Simulation summary

Calculations on PbMg2CdZn2Se6 [Cm] with WC (remark: doubtful: the cell and its end members may not have kept one structure) yield an energy relative to the composition-weighted average of PbCd3Zn2Se6 and PbMg3Zn2Se6 in their Cm forms of 6.460 meV/atom.